DFT results

When vanadium oxyphosphate (VPO5) in P4_2/mbc (-1% uniaxial strain parallel to [001]) is calculated with GW (G0W0@r²SCAN), the calculated smallest valence-to-conduction band gap at the same k-point is 4.004 eV.

When KLuTe4 in P4/nbm is calculated with r²SCAN, the calculated smallest valence-to-conduction band gap at the same k-point is 1.346 eV.

We ran HSE06+D3 on C14H12F4I2N2 in P2_1/c and found that its calculated smallest valence-to-conduction band gap at the same k-point is 4.439 eV.

We ran HSE06+D3 on C17H15NO4 in P1 (at 3 GPa) and found that its calculated smallest valence-to-conduction band gap at the same k-point is 3.358 eV.

We ran revM06 on hexagonal SrNiO3 in P63/mmc (at 3 GPa) and found that its calculated smallest valence-to-conduction band gap at the same k-point is 5.128 eV and its median optical excitation energy is 7.780 eV.

When sulphur (S) in P2_1/c is calculated with HSE03, the calculated smallest valence-to-conduction band gap at the same k-point is 3.139 eV.

We ran HSE06+D3(BJ) on C34H42N6NiS4 in P-1 (at 1 GPa) and found that its calculated smallest valence-to-conduction band gap at the same k-point is 1.344 eV.

We ran HSE06 on Y4C3 in I-43d (at 3 GPa) and found that its calculated smallest valence-to-conduction band gap at the same k-point is 1.039 eV.

When TlVF8 in Amm2 (+2% uniaxial strain parallel to [001]) is calculated with M06-SX, the calculated smallest valence-to-conduction band gap at the same k-point is 4.735 eV.

We ran HSE06 on Cu3Sc3SiSe8 in P-4 (on the lattice of Cu3Ga3SiSe8) and found that its calculated smallest valence-to-conduction band gap at the same k-point is 2.588 eV.

We ran DSH on Rb3RhH6 in Fm-3m (under 3 GPa) and found that its calculated smallest valence-to-conduction band gap at the same k-point is 6.281 eV.

When BiSbP2Te6 in Cm (-4.5% (100) biaxial strain) is calculated with LAK (remark: doubtful: the gap is so narrow that the bands may be crossed or inverted), the calculated smallest valence-to-conduction band gap at the same k-point is 0.315 eV.

We ran WC on ZnGa2S2TeSe in P1 (+1.6% uniaxial strain parallel to [001]) and found that its calculated smallest valence-to-conduction band gap at the same k-point is 1.423 eV.

When CaPb2Hf3O9 in Cmmm is calculated with HSE06, the calculated smallest valence-to-conduction band gap at the same k-point is 4.282 eV.

We ran HISS on LaHO2 in P21/m and found that its calculated smallest valence-to-conduction band gap at the same k-point is 6.441 eV.

When MgC2 in I4/mmm is calculated with PBEsol, the calculated smallest valence-to-conduction band gap at the same k-point is 3.314 eV.